Simulation summary

DFT-PBEsol gives substitutional C on the N site (site 5 of 8) in triclinic ZnN6 (space group P1) (1 in 24) (remark: doubtful: it relaxed to a cell whose proportions differ from the given one's by over 8%) a substitution energy of 2.5 eV.
r²SCAN+rVV10 predicts that trigonal LiRaFeF6 (space group P312) (remark: doubtful) has a hole mass (harmonic mean over directions) of 5.388 m_e.
TASK predicts that a (11-20)-oriented film of YbHg2 (about 10 Å thick) has a work function of 3.4 eV.
DFT-HSE06 gives substitutional Ba on the Sr site in hexagonal SrHg3 (space group P63/mmc) (1 in 6) a density of states within about 0.4 eV of the Fermi level of 0.459 states/eV per atom.
PBEsol+SOC gives U3FePt2Ga3 (space group P-6) (remark: doubtful) a density of states within about 0.4 eV of the Fermi level of 1.552 states/eV per atom, a largest spin moment on one atom of 1.368 μB, a largest orbital moment on one atom, in size of 1.391 μB and an energy of mixing from UPtGa and UFeGa in the P-62m structure of -15.82 meV/atom.
DFT-PBEsol gives the (100) surface of SrBe2N2 (space group I4/mcm) (5.6 Å film) a surface energy of 2.1 J/m².
r²SCAN+SOC gives substitutional Se on the Te site (site 1 of 2) in rhombohedral Y8GaTe4S3 (space group R-3m) (1 in 8) (remark: doubtful: it includes the strain energy of another functional's geometry) a substitution energy of -0.8 eV.
DFT (LDA) gives hexagonal K2HfH6 (space group P-62m) a formation energy of -0.6 eV per atom.
PBEsol+DMFT gives tetragonal CrCoNi2 (space group P4/mmm) a largest lasting moment of a d shell in the paramagnet of 1.731 μB, a largest instantaneous moment of a d shell of 2.614 μB and a mass enhancement of the quasiparticles of 2.569.
rev-vdW-DF2 predicts that hexagonal TiMoS2Te2 (space group P-6m2) has a density of states within about 0.4 eV of the Fermi level of 0.670 states/eV per atom.
PET-OMat-S (machine-learned potential) predicts that rhombohedral BaPd2Au (space group R-3m) has a formation energy of -0.5 eV per atom.
DFT-r2SCAN gives substitutional Cd on the Au site in tetragonal Zr2AuAg (space group I4/mmm) (1 in 8) a density of states within about 0.4 eV of the Fermi level of 0.927 states/eV per atom.
HSE12s+SOC predicts that a tetragonal WMoCr(100) slab (space group P4/nmm) (6.1 Å film) has a density of states within about 0.2 eV of the Fermi level of 0.553 states/eV per atom.
vdW-DF-C09 predicts that N substituting for O (3-fold site) in La2PbSnO6 (space group R3) (1 in 24) has a net spin moment of the cell of 1 μB and a largest spin moment on one atom of 0.329 μB.
DFT-HSE06 predicts that substitutional Au on the Ag site in tetragonal BaAg2F8 (space group I422) (1 in 6) has a lattice constant a of 5.856 Å, a lattice constant c of 11.93 Å, a mean distance from the doped site to its 4 nearest neighbours of 1.921 Å and a change in volume per atom of 0.694 %.
rev-vdW-DF2 gives trigonal ordered Zr0.5Ti1.5C (space group P-3m1) a density of states within about 0.4 eV of the Fermi level of 0.885 states/eV per atom.